BiSbV2O8 (space group #82); r²SCAN (remark: doubtful: the cell and its end members may not have kept one structure); mixing energy relative to BiVO4 and SbVO4 in the I41/a structure: 2.474 meV atom⁻¹